{"formula": "dipolar dissociation (DD) channel e⁻ + BaCl2 → Cl⁻ + [BaCl]⁺ + e⁻ (gas phase)", "xc": "CCSD(T)//ωB97X-D3(BJ)", "remark": "not checked against measurements", "minimum energy thermochemically required for the reaction at 0 K [eV]": 6.41}
{"formula": "dissociative electron attachment to gas-phase AlFBr2 yielding Br⁻ and AlFBr", "xc": "PBE0-D3(BJ)//ωB97X-D3(BJ)", "remark": "not checked against measurements", "minimum energy thermochemically required for the reaction at 0 K [eV]": 0.87}
{"formula": "the gas-phase dissociative electron attachment e⁻ + CF2I2 → CF2I + I⁻", "xc": "ωB97M-V//ωB97X-D3(BJ)", "remark": "not checked against measurements", "minimum energy thermochemically required for the reaction at 0 K [eV]": -0.96}
{"formula": "dissociative electron attachment to gas-phase SiH3(OAc) yielding H⁻ and SiH2(OAc)", "xc": "ωB97M-V//ωB97X-D3(BJ)", "remark": "not checked against measurements", "minimum energy thermochemically required for the reaction at 0 K [eV]": 3.23}
{"formula": "gas-phase dissociative electron attachment e⁻ + BMe2(NHtBu) → BMe(NHtBu) + CH3⁻", "xc": "B2GP-PLYP-D3(BJ)//ωB97X-D3(BJ)", "remark": "not checked against measurements", "minimum energy thermochemically required for the reaction at 0 K [eV]": 4.25}
{"formula": "process e⁻ + RuF(CO) → RuF⁻ + CO (DEA, gas phase)", "xc": "PBE0-D3(BJ)//ωB97X-D3(BJ)", "remark": "not checked against measurements", "minimum energy thermochemically required for the reaction at 0 K [eV]": 0.93}
{"formula": "electron-induced dipolar dissociation of gaseous (InBr3)2 to InBr3⁺ + InBr3⁻", "xc": "r2SCAN-D4//ωB97X-D3(BJ)", "remark": "not checked against measurements", "minimum energy thermochemically required for the reaction at 0 K [eV]": 8.64}
{"formula": "the gas-phase dissociative ionization e⁻ + SnClBr2 → SnClBr + Br⁺ + 2 e⁻", "xc": "B2GP-PLYP-D3(BJ)//ωB97X-D3(BJ)", "remark": "not checked against measurements", "minimum energy thermochemically required for the reaction at 0 K [eV]": 13.01}